DFT-r2SCAN predicts that substitutional Zn on the Ni site at the Σ3 (112)[1-10] symmetric tilt grain boundary of CsCl-type NiAl (solute swapped for a Ni atom 1.3 Å from the plane of the boundary, one per 0.80 nm² of boundary area) (remark: not checked against measurements) has an energy change on moving the solute from a substitutional site in bulk NiAl to the segregation site of -0.34 eV.